In(Al) in Al7GaN8 [Cm, #8] (an ordered alloy, on the 2a site with 4 N neighbours at a mean 1.90 Å) was studied in r²SCAN, where its distance between In and its nearest neighbor N in the 0 charge state equals 2.08 Å and its displacement of In from the lattice site in charge state 0 equals 0.00 Å.